First-principles data

| Compound | Symmetry | System | Method | Remark | Result |
|---|---|---|---|---|---|
| second transition state in the aqueous cleavage of the Si-O bond of Si(OH)2-O in the ring Si(OH)2O(SiH2O)2 (a cluster model of strained SiO2) by water (helped by H3PO4) | - | 3 further explicit waters, etchant at 1 mol/L, associative path; at this point: H transfer | B3LYP-D4/C-PCM | - | Si–O distance to the leaving group 1.660 Å; absolute value of the imaginary frequency 438 1/cm |
| N₂H₄* dissociation to NH₂NH* + H* on F/Mo(110) with 7.1 F atoms/nm² | - | supercell area of 1.12 nm² | RPBE//rev-vdW-DF2 | the layer rearranges into a higher form than its reference, and a lower one may exist; any barrier to entering the layer is left out | saddle-point energy with respect to the gaseous reactant 0.21 eV |
| calcium and silicon co-doped AlN, rocksalt phase, at 16.7% and 16.7% of the cation sites, respectively | - | 0 GPa, Al₃₂Ca₈Si₈N₄₈ quasirandom supercell, single configuration | PBEsol | the same calculation in r2SCAN+rVV10 missed its lab check | relative energy with respect to the wurtzite phase 328.7 meV per formula unit |
| Al | Fm3̄m | freestanding 1.51-nm-diameter nanowire oriented along the [100] direction, 45 atoms per unit cell | r2SCAN | - | bond deficit of the ideal cut normalised to the bulk bond count (r_cut = 3.38 Å) 19 %; ratio of undercoordinated to total atoms N_uc/N_tot for the ideal bulk truncation 53 % |
| glassy InGaZnO₄ | - | O atom (bonded to 3 In and 1 Ga; 3.35 Å from the defect) at interstitial H (charge -1; as a hydroxyl; nearest metals Ga at 2.5 Å, In at 2.7 Å, In at 2.9 Å, In at 2.9 Å and Zn at 3.0 Å) | LAK on r2SCAN geometries | such values missed their lab check; a learned potential made the glass; it may ionize in a larger cell; metals trap two of the electrons, and in HSE06 such forms are almost never as stable as charge +1; includes a lasting rearrangement of the glass | ¹⁷O quadrupole coupling C_Q (eQV_zz/h) 1.96 MHz |
| gas-phase reaction e + In(NH₂)₃ → NH₂⁺ + In(NH₂)₂ + 2e | - | - | B2GP-PLYP-D3(BJ)//ωB97X-D3(BJ) | not checked against measurements | thermochemical threshold E_th(0 K) 14.08 eV |
| OH-terminated a-MoO₃ (4.1 OH/nm²) as a model for molybdenum native oxide | - | reaction [C4H9O3P]H* + MoO2Cl2 → [C4H9O3P]MoO2Cl* + HCl at a full inhibitor layer of butylphosphonic acid (bound by BuPO3H2 + OH* → PC4H10O3* + H2O; 3.4 per nm²), less one molecule per cell,, supercell area of 1.46 nm² | ωB97M-V//r2SCAN+rVV10 | not checked against measurements; one patch of a glass that a learned potential made; the reference layer relaxed to a lower form | energy change of reaction from isolated reactants to adsorbed products -0.71 eV |
| Mg_Ta in a-Ta₅₀N₃₂O₁₈ | - | avg. over sites | r2SCAN | not checked against measurements; a learned potential made the glass; sites were chosen for an easy hop of the host's atom | vacancy binding energy, E_b, with a neighbouring Ta vacancy (positive if attractive) 0.25 eV |
| HfZrO4 | Pc | Ti on Hf's site, polar orthorhombic phase, Hf and Zr in alternate (001) planes, charge +2, spin 1, about C1 symmetry, nucleus: O with 1 Ti at 1.90 Å, 1 Zr at 2.25 Å and 1 Hf at 2.53 Å, 2.75 Å from the atom with the most spin | r2SCAN on HSE06 geometries | a lower, rearranged state exists; in a test radical the isotropic part was over 25% off the all-electron value | ¹⁷O isotropic hyperfine coupling constant -35.7 MHz; axial component of the ¹⁷O hyperfine tensor, (A∥ − A_iso)/2 -35.8 MHz |
| N occupying the oxygen site in amorphous 1:1:4 In-Ga-Zn oxide | - | O site, first-shell Zn at 1.99, 2.03, 2.04 and 2.09 Å in the undefected cell | HSE06 | a learned potential made the glass; not checked against measurements, and a related check on crystals missed; the RPA puts such levels lower in energy; one site in one model | (+1/−1) CTL below the CBM 1.00 eV |
| hydroxylated monoclinic ZrO₂(1̄11) with 4.5 bridging OH/nm² | - | reaction O-H* + Hf(NMe2)4 → O-Hf(NMe2)3* + HNMe2 (first ligand exchange), surface supercell of 1.33 nm² | transition-state theory on r2SCAN+rVV10 | this method missed its lab check on barriers | log10[k(100 °C)/s⁻¹], starting from the adsorbed state 9.9; log10[k(200 °C)/s⁻¹], starting from the adsorbed state 10.6; log10[k(300 °C)/s⁻¹], starting from the adsorbed state 11.0; log10[k(400 °C)/s⁻¹], starting from the adsorbed state 11.3 |
| amorphous Si2N2O with 1.7 NH2, 3.4 OH and 3.4 NH per nm² | - | MoF6 adsorbed, 1.18 nm² cell | rev-vdW-DF2//r2SCAN+rVV10 | not checked against measurements; includes a surface proton's move; one patch of a glass that a learned potential made; the slab has a lower form | molecular adsorption energy, E(surface + molecule) − E(surface) − E(molecule) -1.00 eV |
| polar orthorhombic Hf₀.₅Zr₀.₅O₂ with Ti substituting for 6.25% of the cations | - | (111) thin film under 0% epitaxial strain, equal biaxial, one Hf₁₅Zr₁₅Ti₂O₆₄ SQS supercell, single-domain, Cartesian 1 along the longest lattice vector of the polar cell, 3 along +P with fluorite as the zero of polarization | r2SCAN | not checked against measurements | elastic stiffness coefficient c44 (Voigt notation) 87 GPa; elastic stiffness coefficient c55 (Voigt notation) 74 GPa; elastic stiffness coefficient c66 (Voigt notation) 121 GPa |
| N on O's site in amorphous In-Ga oxide (In:Ga = 1:2) | - | at an O site originally bonded to Ga at 1.85 Å, In at 2.12 Å, In at 2.19 Å, Ga at 2.21 Å | r2SCAN | a learned potential made the glass; not checked against measurements, and a related check on crystals missed; a single hole may be bound too weakly; one site in one model; a lower form of another sort isn't counted | (+1/0) CTL below the CBM -0.02 eV; (+1/0) CTL above the VBM 1.85 eV |
| 5-coordinate surface site on α-AlF₃(011̄2) | - | reaction Al* + 3 F* + SiH4(g) → Al vacancy + AlHF2(g) + SiH3F(g) at a top Al atom (originally bonded to 5 F), cell area 1.92 nm² | rev-vdW-DF2//r2SCAN+rVV10 | r2SCAN+rVV10 missed its lab check on which materials etch | ΔE_overall per atom removed 5.17 eV |
| CH₃N(CH₂)CH₂O(ads) → CH₃N(CH₂)CHO(ads) + H(ads) on the Cu(111) surface | - | - | r2SCAN+rVV10//rev-vdW-DF2 | the same calculation in rev-vdW-DF2 missed its lab check | energy barrier for the surface reaction from the adsorbed initial state 0.67 eV |
| reaction Rh(Cp)* + O* → Rh(cyclo[CCHCHCHCH])* + OH* on Rh(111) | - | - | optB88-vdW//rev-vdW-DF2 | this method puts whole depositions too far uphill | ΔE_r (each adsorbed species calculated separately) 0.33 eV |
| bare tungsten(110) | - | reaction Ru(tmm)(CO)3 → C7H5O3Ru* + H* (by C-H scission; Ru(tmm)(CO)3 = tricarbonyl(trimethylenemethane)ruthenium) at a full inhibitor layer of acetic acid (bound by AcOH → C2H3O2* + ½ H2; 7.4 per nm²), less one molecule per cell,, lateral cell area 1.48 nm², under 10 Pa of gas | transition-state theory on rev-vdW-DF2//r2SCAN+rVV10 | not checked against measurements; a lower path may exist; assumes that the H is carried off; with estimated vibrations | log10 of the site-normalized net reaction rate in s⁻¹ at 150 °C, with competing channels neglected -35.8; log10 of the site-normalized net reaction rate in s⁻¹ at 250 °C, with competing channels neglected -29.6; log10 of the site-normalized net reaction rate in s⁻¹ at 350 °C, with competing channels neglected -25.4 |
| gas-phase reaction Cu3I3 → 3 CuI | - | - | rev-vdW-DF2//PBE0-D3(BJ) | not checked against measurements | reaction enthalpy for dissociation at 298 K 498.8 kJ/mol |
| F-terminated m-HfO₂(1̄11) (18.3 F nm⁻²) | - | C atom (in CH3; bonded to 3 H, and to Hf of the surface) of reacted InMe3 (split into C2H6In (on F) and CH3 (on Hf)), adsorbed at an areal density of 0.76/nm² | PBEsol ΔSCF on r2SCAN+rVV10 geometries | its lab check passed, but had no case like this; the surface is metastable, as it has a lower form; other products may be lower | C 1s binding energy (referenced to the vacuum level of the adsorbate-free surface, calibrated to one measured line) 290.09 eV |
| B-Ta2O5 | C2/c | interstitial Au | G0W0@r2SCAN + r2SCAN relaxation energies | a lower state may be missing; spin-orbit coupling matters here, and is left out; less sure for a partly filled d or f shell; the host's gap is unsure; not converged with the cell's size; not checked against measurements | (+3/+1) CTL above the VBM 1.54 eV |
| fragmentation of adsorbed Si₂H₆ into adsorbed SiH₃SiH₂ and one hydrogen adatom on the Si-terminated (111) face of C54 TiSi₂ precovered with bromine at an areal density of 8.8 atoms/nm² | - | A = 1.36 nm² | rev-vdW-DF2 | this method missed its lab check on clean surfaces' barriers; the surface itself rearranges; the layer has a lower arrangement that the search missed; the search may have missed a lower arrangement of the layer; may include a further rebuilding of the surface; the layer is metastable | energy barrier for the surface reaction from the adsorbed initial state 1.41 eV |
| hexagonal GaN | - | platinum interstitial, lowest-energy structure taken separately for each charge | HSE06 | not checked against measurements | hydrostatic strain-induced shift in formation energy for charge state q = 0 at ΔV/V = -1.5% 432 meV; hydrostatic strain-induced shift in formation energy for charge state q = 0 at ΔV/V = +1.5% -417 meV; ΔE_form (-2% biaxial strain, (001) plane, q = 0) 979 meV; ΔE_form (+2% biaxial strain, (001) plane, q = 0) -920 meV; ΔE_form (-1% strain, uniaxial stress ∥ [100], q = 0, most stable orientation) 102 meV; ΔE_form (+1% strain, uniaxial stress ∥ [100], q = 0, most stable orientation) -196 meV |
| reaction NiCp(NO)* + H* → Ni(NO)* + CpH* on Al/Ni-terminated NiAl(110) | - | - | optB88-vdW//rev-vdW-DF2 | this method puts whole depositions too far uphill | ΔE_r (each adsorbed species calculated separately) 1.58 eV |